| crystal | symmetry | case | method | remark | result |
|---|---|---|---|---|---|
| orthorhombic Cs₂TlAs | Amm2 | - | HLE16 | doubtful | average ε∞ 6.609; zero-frequency electronic refractive index (directional average) 2.571 |
| Ba2SrS3 | Immm | (100) surface, 11.0 Å film | DFT-r2SCAN | - | surface formation energy 0.80 J m⁻² |
| tetragonal Ir₂CoZn | I4̄m2 | - | PET-OMat-S (machine-learned potential) | - | wavenumber of the lowest-lying optical phonon at the Brillouin zone centre (negative if imaginary) 134.7 1/cm |
| rhombohedral SrPdBi₂O₆ | R3 | substitutional Te on the Bi site (site 2 of 2), 1/8 substitution | DSH | doubtful: the run may have ended in a false, metastable or unconverged electronic or spin state | largest on-site spin moment 0.982 μ_B |